Simulation summary

According to DFT (PBEsol), Cl on C's site in 3C-SiC in F-43m (charge +2, 1 unpaired electron) (remark: from a small supercell, whose images affect the defect strongly) has a shortest Cl–Si distance around Cl (×4) of 2.30 Å and a spring constant along the Cl–Si axis for each of the 4 nearest Si atoms of 2.3 eV/Å².